a (1 0 0)-oriented WMoC surface [Pca21] (12.1 Å thick) was studied in r²SCAN, where its surface energy equals 3.14 J/m².